DFT results

r2SCAN meta-GGA run on BaCu2Ge2 in P4/nmm finished: density ρ = 6.79 g/cm3, decomposition energy (negative if stable) = 78 meV/atom, cohesive energy (E_coh) = 3.82 eV atom⁻¹, total DOS at the Fermi energy = 0.49 per eV per atom
r2SCAN meta-GGA run on LaMgNi8B2 in P6/mmm finished: Ni d-band mismatch vs. Cu (occupied states) = 1.02 eV